With DFT-PBEsol, we obtain for L11 CuNi (R-3m) (+3% uniaxial strain parallel to [0001]) a Fermi velocity averaged over the Fermi surface of 3.580 10⁵ m/s, a maximum local spin moment of 0.145 μ_B, an energy difference ΔE with respect to the unstrained lattice of 8.350 meV atom⁻¹ and a uniaxial stress (tension positive) of 8.381 GPa.
With revTPSS, we obtain for B2 AlCo (remark: doubtful) a Fermi velocity averaged over the Fermi surface of 2.932 10⁵ m/s.
With DFT-PBE, we obtain for 4H hexagonal Ag (initial space group P63/mmc) (remark: doubtful) a Fermi velocity averaged over the Fermi surface of 13.64 10⁵ m/s.
With DFT-PBE, we obtain for NaIn3 (Pm-3m) (remark: doubtful) a Fermi velocity averaged over the Fermi surface of 10.07 10⁵ m/s.
Calculations on tetragonal CoPtTi2 (P4/mmm) with DFT-PBEsol (remark: doubtful) yield a Fermi velocity averaged over the Fermi surface of 3.042 10⁵ m/s.
With DFT-PBE, we obtain for rhombohedral TlEuSSe (R3m) a Fermi velocity averaged over the Fermi surface of 1.702 10⁵ m/s and a maximum local spin moment of 6.281 μ_B.
Calculations on RePt2Ni (P4/mmm) with DFT-PBEsol (remark: doubtful) yield a Fermi velocity averaged over the Fermi surface of 2.919 10⁵ m/s.
Calculations on BiAlPAs (Pmm2) with revPBE yield a Fermi velocity averaged over the Fermi surface of 5.152 10⁵ m/s.